Within DFT (PBEsol), orthorhombic Y-Ti-Ni compound YTiNi [Pnma, No. 62] is found to have a volume of 18.4 Å³/atom.
Mn3Fe2Co2 [Fmmm] (at 3 GPa) was studied in DFT (r2SCAN), where its volume equals 12.5 Å³/atom.